Computed values

Within r²SCAN on r²SCAN+rVV10 geometries, reacted acetic acid (turned into C3H7O2 (with CH3 from the slab, on Si)) on SiO2(101) (α-cristobalite, OSiMe3: 2.4 nm⁻², OH: 2.4 nm⁻²) (coverage 0.61 per nm²) (remark: one of several forms of this termination; other products may be lower) is found to have an adsorbate-induced vacuum level shift relative to the adsorbate-free surface of -0.18 eV.

Intact adsorbed ZrCl4 on OH-terminated amorphous Al2O3 (7.2 OH nm⁻²) (coverage 0.90 per nm²) was studied in r²SCAN on r²SCAN+rVV10 geometries (remark: one small patch, and a learned potential made the glass; the surface is metastable, as it has a lower form; a bond of the surface opens), where its adsorbate-induced vacuum level shift relative to the adsorbate-free surface equals 1.42 eV.

Within r²SCAN on r²SCAN+rVV10 geometries, the adsorbed product of the step O-Hf(C5H5)(NMe2)2* + O3 → O-Hf(NMe2)2(C5H5O3)* (earlier: HfCp(NMe2)3 binds at O-H and loses NMe2 as HNMe2) on hydroxylated monoclinic HfO2(-111), with 2.3 terminal OH and 2.3 bridging OH per nm² (coverage 0.76 per nm²) (remark: the product may have lower forms) is found to have an adsorbate-induced vacuum level shift relative to the adsorbate-free surface of 0.24 eV.

Within r²SCAN on r²SCAN+rVV10 geometries, intact adsorbed ZrCl4 on Si(100)-(2×1) slab with one NH2 at the same end of every dimer in a row and one H at the opposite end (coverage 0.85 per nm²) is found to have an adsorbate-induced vacuum level shift relative to the adsorbate-free surface of 1.38 eV.